Simulation summary

Within PBE, PdO in F-43m (remark: doubtful: a missing or small moment may come from starting with too little spin, or none) is found to have an energy relative to the P42/mmc structure of 613.0 meV/atom.